Computed values

compound	system	functional	remark	result
isolated neutral Co–Lu atom pair	classical trajectories on the repulsive branch of the lowest potential curve found, at the stated c.m. energy	scalar-relativistic LDA	not checked against measurements	MTCS at 100 eV 3.76 Å²; MTCS at 300 eV 2.53 Å²; MTCS at 1000 eV 1.50 Å²; MTCS at 3000 eV 0.842 Å²
isolated neutral Co–Br atom pair	classical trajectories on the repulsive branch of the lowest potential curve found, at the stated c.m. energy	scalar-relativistic PBE0	not checked against measurements	MTCS at 100 eV 3.68 Å²; MTCS at 300 eV 2.33 Å²; MTCS at 1000 eV 1.28 Å²; MTCS at 3000 eV 0.647 Å²
an isolated pair of neutral Na and Xe atoms	lowest electronic state found, classical scattering by the repulsive part of the potential, by centre-of-mass energy	scalar-relativistic LDA	not checked against measurements; the basis may hold a barely bound electron too tightly	MTCS at 3000 eV 0.523 Å²
isolated neutral Cr–Kr atom pair	classical trajectories on the repulsive branch of the lowest potential curve found, at the stated c.m. energy	scalar-relativistic CCSD(T)	not checked against measurements; less sure, as one determinant describes the pair poorly	MTCS at 100 eV 4.06 Å²; MTCS at 300 eV 2.45 Å²; MTCS at 1000 eV 1.28 Å²
isolated neutral F–Br atom pair	classical trajectories on the repulsive branch of the lowest potential curve found, at the stated c.m. energy	scalar-relativistic PBE0	not checked against measurements	MTCS at 100 eV 2.60 Å²; MTCS at 300 eV 1.61 Å²; MTCS at 1000 eV 0.774 Å²; MTCS at 3000 eV 0.347 Å²
an isolated pair of neutral Cl and Au atoms	lowest electronic state found, classical scattering by the repulsive part of the potential, by centre-of-mass energy	scalar-relativistic ωB97M-V	not checked against measurements	MTCS at 100 eV 4.17 Å²; MTCS at 300 eV 2.64 Å²; MTCS at 1000 eV 1.46 Å²; MTCS at 3000 eV 0.748 Å²
isolated neutral Kr–In atom pair	classical trajectories on the repulsive branch of the lowest potential curve found, at the stated c.m. energy	scalar-relativistic r2SCAN	not checked against measurements	MTCS at 100 eV 5.10 Å²; MTCS at 300 eV 3.15 Å²; MTCS at 1000 eV 1.77 Å²; MTCS at 3000 eV 0.919 Å²
isolated neutral Li–Pt atom pair	classical trajectories on the repulsive branch of the lowest potential curve found, at the stated c.m. energy	scalar-relativistic LDA	not checked against measurements	MTCS at 100 eV 2.06 Å²; MTCS at 300 eV 1.15 Å²; MTCS at 1000 eV 0.532 Å²; MTCS at 3000 eV 0.227 Å²
isolated neutral Sb–Pt atom pair	classical trajectories on the repulsive branch of the lowest potential curve found, at the stated c.m. energy	scalar-relativistic r2SCAN	not checked against measurements	MTCS at 100 eV 5.68 Å²; MTCS at 300 eV 3.79 Å²; MTCS at 1000 eV 2.19 Å²; MTCS at 3000 eV 1.24 Å²
an isolated pair of neutral Ti and Pt atoms	lowest electronic state found, classical scattering by the repulsive part of the potential, by centre-of-mass energy	scalar-relativistic CCSD(T)	not checked against measurements	MTCS at 100 eV 4.11 Å²; MTCS at 300 eV 2.69 Å²; MTCS at 1000 eV 1.55 Å²; MTCS at 3000 eV 0.834 Å²
an isolated pair of neutral Mg and Ar atoms	lowest electronic state found, classical scattering by the repulsive part of the potential, by centre-of-mass energy	scalar-relativistic r2SCAN	not checked against measurements	MTCS at 100 eV 3.12 Å²; MTCS at 300 eV 1.56 Å²; MTCS at 1000 eV 0.706 Å²; MTCS at 3000 eV 0.287 Å²
isolated neutral Co–Ge atom pair	classical trajectories on the repulsive branch of the lowest potential curve found, at the stated c.m. energy	scalar-relativistic CCSD(T)	not checked against measurements; less sure, as one determinant describes the pair poorly	MTCS at 100 eV 3.56 Å²
an isolated pair of neutral C and Ag atoms	lowest electronic state found, classical scattering by the repulsive part of the potential, by centre-of-mass energy	scalar-relativistic CCSD(T)	not checked against measurements	MTCS at 100 eV 2.45 Å²; MTCS at 300 eV 1.47 Å²; MTCS at 1000 eV 0.720 Å²; MTCS at 3000 eV 0.315 Å²
isolated neutral Co–Mo atom pair	classical trajectories on the repulsive branch of the lowest potential curve found, at the stated c.m. energy	scalar-relativistic LDA	not checked against measurements	MTCS at 100 eV 3.54 Å²; MTCS at 300 eV 2.33 Å²; MTCS at 1000 eV 1.35 Å²; MTCS at 3000 eV 0.724 Å²
isolated neutral Ir–Tl atom pair	classical trajectories on the repulsive branch of the lowest potential curve found, at the stated c.m. energy	scalar-relativistic Hartree-Fock	not checked against measurements	MTCS at 100 eV 6.10 Å²; MTCS at 300 eV 3.99 Å²; MTCS at 1000 eV 2.34 Å²; MTCS at 3000 eV 1.36 Å²
isolated neutral Be–S atom pair	classical trajectories on the repulsive branch of the lowest potential curve found, at the stated c.m. energy	scalar-relativistic ωB97M-V	not checked against measurements	MTCS at 100 eV 1.68 Å²; MTCS at 300 eV 0.792 Å²; MTCS at 1000 eV 0.311 Å²; MTCS at 3000 eV 0.104 Å²
isolated neutral Os–Pb atom pair	classical trajectories on the repulsive branch of the lowest potential curve found, at the stated c.m. energy	scalar-relativistic LDA	not checked against measurements	MTCS at 100 eV 5.90 Å²; MTCS at 300 eV 3.94 Å²; MTCS at 1000 eV 2.33 Å²; MTCS at 3000 eV 1.36 Å²
isolated neutral Cl–Fe atom pair	classical trajectories on the repulsive branch of the lowest potential curve found, at the stated c.m. energy	scalar-relativistic PBE0	not checked against measurements	MTCS at 100 eV 2.99 Å²; MTCS at 300 eV 1.79 Å²; MTCS at 1000 eV 0.926 Å²; MTCS at 3000 eV 0.434 Å²
isolated neutral Na–Ti atom pair	classical trajectories on the repulsive branch of the lowest potential curve found, at the stated c.m. energy	scalar-relativistic r2SCAN	not checked against measurements	MTCS at 100 eV 2.89 Å²; MTCS at 300 eV 1.49 Å²; MTCS at 1000 eV 0.690 Å²; MTCS at 3000 eV 0.299 Å²
isolated neutral O–Sb atom pair	classical trajectories on the repulsive branch of the lowest potential curve found, at the stated c.m. energy	scalar-relativistic CCSD(T)	not checked against measurements	MTCS at 100 eV 3.14 Å²; MTCS at 300 eV 1.85 Å²; MTCS at 1000 eV 0.905 Å²; MTCS at 3000 eV 0.411 Å²
isolated neutral Si–P atom pair	classical trajectories on the repulsive branch of the lowest potential curve found, at the stated c.m. energy	scalar-relativistic MP2	not checked against measurements	MTCS at 100 eV 2.88 Å²; MTCS at 300 eV 1.52 Å²; MTCS at 1000 eV 0.702 Å²; MTCS at 3000 eV 0.282 Å²
an isolated pair of neutral F and Kr atoms	lowest electronic state found, classical scattering by the repulsive part of the potential, by centre-of-mass energy	scalar-relativistic MP2	not checked against measurements	MTCS at 100 eV 2.70 Å²; MTCS at 300 eV 1.64 Å²; MTCS at 1000 eV 0.794 Å²; MTCS at 3000 eV 0.355 Å²
isolated neutral Ca–Re atom pair	classical trajectories on the repulsive branch of the lowest potential curve found, at the stated c.m. energy	scalar-relativistic r2SCAN	not checked against measurements	MTCS at 100 eV 4.14 Å²; MTCS at 300 eV 2.63 Å²; MTCS at 1000 eV 1.47 Å²; MTCS at 3000 eV 0.771 Å²
an isolated pair of neutral Co and Ba atoms	lowest electronic state found, classical scattering by the repulsive part of the potential, by centre-of-mass energy	scalar-relativistic LDA	not checked against measurements	MTCS at 100 eV 4.05 Å²; MTCS at 300 eV 2.68 Å²; MTCS at 1000 eV 1.53 Å²; MTCS at 3000 eV 0.814 Å²